Simulation summary

α-cristobalite SiO2(101) with 4.9 single silanols per nm², reaction O-H* + MoO2Cl2 → O-MoO2Cl* + HCl at a full inhibitor layer of (dimethylamino)trimethylsilane (bound by SiMe3(NMe2) + H* → SiC3H9* + C2H7N; 2.5 per nm²), less one molecule per cell,, 1.63 nm² cell by optB88-vdW//r2SCAN+rVV10 (remark: not checked against measurements) → transition-state energy relative to the separated reactants 0.01 eV, surface reaction barrier starting from the adsorbed state 0.82 eV, final-state energy with products adsorbed, relative to reactants at infinite separation -0.35 eV, ΔEr for non-interacting reactants going to non-interacting products -0.17 eV